DFT results

Sn substituting for Al (site 4 of 5) in InAl5As4Sb2 in P3m1 (1 in 20) was studied in PBEsol, where its substitution energy equals 1.07 eV.

Molybdenum substituting for chromium (MoCr) in tetragonal LaCr2Si2C in P4/mmm, no. 123 (sublattice concentration 1/8) was studied in PBEsol, where its substitution energy equals 0.03 eV.

Within PET-OMAD-S (machine-learned potential), indium substituting for copper (InCu) in stannite Cu2ZnSiTe4 in I-42m, no. 121 (sublattice concentration 1/8) is found to have a substitution energy of 0.85 eV.

Y substituting for Ba (9-fold site) in Ba5Al5P in P-6m2 (1 in 15) was studied in PET-MAD-S 1.6 (machine-learned potential), where its substitution energy equals 0.56 eV.

Within MS-PBEl, cadmium substituting for silver (CdAg) in tetragonal IrAgCu6 in P4/mmm, no. 123 (sublattice concentration 1/4) (remark: doubtful: it includes the strain energy of another functional's geometry) is found to have a substitution energy of -0.11 eV.

Within MACE-MPA-0 (machine-learned potential), silicon substituting for carbon (SiC) in hexagonal TiCrC2 in P6_3/mmc, no. 194 (sublattice concentration 1/16) (remark: doubtful: it relaxed to a cell whose proportions differ from the given one's by over 8%) is found to have a substitution energy of 1.41 eV.

C substituting for N (next to 6 Sc) in ZrSc3N4 in Pm-3m (1 in 16) was studied in revTPSS (remark: doubtful: it includes the strain energy of another functional's geometry), where its substitution energy equals 2.74 eV.

Li substituting for Ir in A15 V3Ir in Pm-3n (1 in 8) was studied in PET-OMat-S (machine-learned potential), where its substitution energy equals 3.62 eV.

Germanium substituting for antimony (GeSb) in tetragonal Ba2Mg4Sn3Sb in P-4m2, no. 115 (sublattice concentration 1/4) was studied in PBEsol, where its substitution energy equals 0.47 eV.

Within PET-OMat-S (machine-learned potential), zinc substituting for germanium (ZnGe) in cubic Fe3Ge in Fm-3m, no. 225 (sublattice concentration 1/8) is found to have a substitution energy of 0.70 eV.

Ir substituting for Ge in hexagonal GeSb4Te7 in P-3m1 (1 in 4) was studied in rVV10, where its substitution energy equals 1.06 eV.

Phosphorus substituting for tin (PSn) in tetragonal Sn2TiO4 in P4_2/mbc, no. 135 (sublattice concentration 1/8) was studied in MACE-MPA-0 (machine-learned potential), where its substitution energy equals -0.09 eV.

Lu substituting for Sc in Sc2MoSi2 in P4/mbm (1 in 12) was studied in r2SCAN, where its substitution energy equals 0.21 eV.

Within r2SCAN+D3(BJ)-ATM, sulfur substituting for oxygen (SO) in rhombohedral Ca4PdO6 in R-3c, no. 167 (sublattice concentration 1/24) (remark: doubtful: it includes the strain energy of another functional's geometry) is found to have a substitution energy of 2.78 eV.

Within SevenNet-l3i5 (machine-learned potential), Sb substituting for Bi in Sc4BBi2 in I4/mmm (1 in 10) is found to have a substitution energy of -0.58 eV.

Within r2SCAN+SOC, niobium substituting for zirconium (NbZr) (site 1 of 2) in orthorhombic ordered Hf0.5Zr0.375Ti0.125 in Pmn2_1, no. 31 (sublattice concentration 1/12) (remark: doubtful: it includes the strain energy of another functional's geometry) is found to have a substitution energy of 0.52 eV.